DFT results

Sr8Ti7O24 in P-1 by r²SCAN+U -> magnetization M 0.00 μB per atom
SnHfLu2S6 in C2/m by r²SCAN+rVV10 -> magnetization M 0.00 μB per atom
Th3SiC in Cmcm, He_i by r²SCAN -> total magnetic moment of the cell with one extra He atom relative to the pristine cell 0.00 μ_B
ordered ZnTe0.5Se0.5 in R3m by HSE06+D3 -> calculated energy band gap 1.58 eV [observed: ZnTe0.5Se0.5 (alloy, F-43m): band gap 2.3 eV]
B2 rhodium aluminide, (221)-oriented surface by r²SCAN -> electron work function 4.64 eV
silicon ditelluride in Ibam by r²SCAN -> density 4.17 g/cm3, energy relative to competing phases 25 meV atom⁻¹, cohesive energy 3.15 eV per atom [observed: SiTe2 (phase not stated): density 4.39 g/cm³]
Be4Ir3Co in Im-3m by r²SCAN -> bulk modulus 235 GPa
chalcopyrite zinc tin phosphide in I-42d by r²SCAN -> volume 22.6 Å^3/atom
OsCr7Pb8O32 in P1 by r²SCAN -> rigidity modulus 19 GPa, Young's modulus (Y) 50 GPa
Al2Gd in Fd-3m by r²SCAN -> density 5.73 g/cm3, energy relative to competing phases -101 meV atom⁻¹, cohesive energy 4.31 eV per atom, D(EF) 0.34 per eV per atom [observed: density 5.689 g/cm³ (X-ray density)]
Al2IrY in Cmcm, compare: mixture by RPBE -> RPBE equilibrium volume 19.58 Å^3/atom, ΔEf (RPBE) -0.846 eV per atom
SrCoGa6 in P4/mmm, (111) surface, no spin by r²SCAN -> electron work function 3.10 eV
SmNiGe in Pnma by r²SCAN -> bulk modulus 99 GPa
CdSnAs2 in P-4m2, face: (0 0 1) by r²SCAN+rVV10 -> Wulff-shape surface energy Σγ_hkl A_hkl/ΣA_hkl 0.65 J/m^2, percentage of total facet area from the dominant form in the equilibrium morphology 27 %, flatness of the minimum-surface-energy crystal shape 1.12, elongation ratio of the Wulff shape 1, sphericity of the equilibrium crystal shape 0.96, E_f of a 5 nm nanoparticle -0.015 eV per atom
Ta2CS in P-3m1 by r²SCAN -> density 10.88 g/cm3, energy relative to competing phases 4 meV atom⁻¹, cohesive energy 7.55 eV per atom, D(EF) 0.21 per eV per atom
WV2S4 in P-1, (101)-oriented surface by r²SCAN (remark: on (101), next to S and W) -> energy barrier for dissociating gaseous H2 on the surface (r²SCAN) 0.93 eV, r2SCAN activation energy for dissociation of adsorbed H2 1.07 eV, r2SCAN TS energy for H2 dissociation relative to the gas-phase molecule and clean surface 0.93 eV, H2 dissociated-state energy with the fragments next to each other (r2SCAN meta-GGA) 0.40 eV
Cd2YbCa2As2Se2 in R-3m by a fit to the RPA's screening (on r²SCAN's bands) -> range-separation parameter μ 1.21 Å⁻¹
Sn8PtSr7O24 in P4mm by r²SCAN -> volume 13.4 Å^3/atom
NaCaSnSbO6 in R-3 by r²SCAN -> ΔHf -2.13 eV per atom
Ir7As5Te3Se8 in R3, (01-12) surface by r²SCAN+rVV10 -> specific surface energy 1.24 J/m^2
IrCsTe2 in R-3m by r²SCAN+rVV10 -> density 7.94 g/cm3, energy relative to competing phases 68 meV atom⁻¹, cohesive energy 3.96 eV per atom
ScCuBaS3 in Cmcm by the study of doping limits (r²SCAN, against HSE06's band edges) -> EF − EV at the p-type doping limit -0.56 eV, upper limit of the Fermi level under n-type doping, measured down from the CBM 0.22 eV
ordered In0.5Ga0.5Te in P63mc by r²SCAN+rVV10 -> density 5.56 g/cm3, energy relative to competing phases 24 meV atom⁻¹, cohesive energy 3.07 eV per atom
TaLi6Sb17O48 in P1 by HSE06 -> calculated band gap with SOC 3.29 eV, density 6.24 g/cm3, energy relative to competing phases -1 meV atom⁻¹
ordered Mg0.5Zn0.5F2 in Cmmm by r²SCAN -> magnetization M 0.00 μB per atom
ZnRuLiSb in F-43m by HSE06 -> calculated energy band gap 0.00 eV
PtTe in R-3m, (0001)-oriented surface, slab: large by the study of adsorption in BEEF-vdW (on RPBE's structures) -> σ_BEEF-vdW(ΔE_ads(H)) 0.14 eV, BEEF-vdW uncertainty in the adsorption energy of OOH 0.31 eV, σ_BEEF-vdW(ΔE_ads(H) − ΔE_ads(OOH)) 0.19 eV
Ti3SrSiN2 in P4/nmm by r²SCAN -> rigidity modulus 50 GPa, Young's modulus (Y) 122 GPa
HfNF in Pmmn by HSE06 -> calculated Eg^dir 3.47 eV, calculated band gap with SOC 3.48 eV
Ni2Ge2P in P21/m by r²SCAN -> bulk modulus 129 GPa
Cu2Ti2O5 in P-1 by r²SCAN -> volume 15.7 Å^3/atom
TiTeO5 in P21/c by r²SCAN -> magnetization M 0.00 μB per atom